First-principles data

tetragonal CaMoO4(001) on tetragonal ZnP2(001) | r²SCAN+rVV10 with HSE06 band edges | valence band offset of CaMoO4 with respect to ZnP2: -3.68 eV | conduction band offset of CaMoO4 with respect to ZnP2: -0.982 eV